{"compound": "SnGe2", "space_group": "P3m1, no. 156", "system": "Si substituting for Ge (next to 4 Sn), on 1 of 16 sublattice sites", "method": "r2SCAN meta-GGA", "ΔE_sub [eV]": 0.2}
{"compound": "TiNiSi(001) surface", "space_group": "P4/nmm, no. 129", "system": "18.6 Å thick film", "method": "revPBE", "D(E) averaged from about 0.2 eV below to about 0.2 eV above EF [states/eV per atom]": 0.537}